With r²SCAN, we obtain for an In atom (bonded to 6 O; 3.52 Å from the defect) at an O vacancy (charge +2; the missing O was bonded to 2 In, 1 Ga and 1 Zn; nearest metals Ga at 2.2 Å, Zn at 2.4 Å, In at 2.4 Å, In at 3.0 Å and Zn at 3.4 Å) in InGaZnO4 in the amorphous state (remark: not checked against measurements; a learned potential made the glass; without the cell's charged background, about 0.2 eV higher per unit of positive charge; with the core hole its sign may differ) an initial-state contribution to the In 1s binding energy shift from the average over In atoms in the defect-free film of 0.24 eV and an In 1s BE shift (initial state only, same atom, defective minus pristine) of -0.12 eV.